Computed values

MACE-MPA-0 (machine-learned potential) gives CsKNO<sub>8</sub>I (I-4m2) (remark: doubtful: the cell and its end members may not have kept one structure) a ΔH<sub>mix</sub> relative to Cs<sub>2</sub>NO<sub>8</sub>I (I-4m2) and K<sub>2</sub>NO<sub>8</sub>I (I-4m2) of 1.633 meV/atom.